r2SCAN on HSE06 geometries predicts that Ca on Hf's site next to interstitial Cu in monoclinic HfO2 in P21/c (charge +2, spin 1/2, about C1 symmetry, nucleus: Hf with 7 O at 2.05 to 2.21 Å, 3.54 Å from the atom with the most spin, mean of 2 alike) (remark: the isotropic part lacks core polarization) has an A_iso(¹⁷⁷Hf) of -10.5 MHz and a ¹⁷⁷Hf anisotropic hyperfine parameter b (A∥ = a + 2b) of 0.41 MHz.